amorphous InGaZnO4 of low density (4.75 g/cm³), O atom (of a hydroxyl; neighbours Zn at 2.01 Å (which has 4 O), Ga at 2.15 Å (5 O), In at 2.30 Å (5 O); H at 0.993 Å; 0.99 Å from the defect) at interstitial H (charge +1; as a hydroxyl; nearest metals Zn at 2.5 Å, Ga at 2.6 Å, Zn at 2.6 Å, In at 2.6 Å and In at 2.8 Å); LAK with a full core hole on r2SCAN geometries (remark: such values missed their lab check; a learned potential made the glass); chemical shift of the O K absorption edge onset vs. the same atom with the defect absent 2.01 eV; O K-edge XANES centroid shift (same atom, with defect minus without) 0.82 eV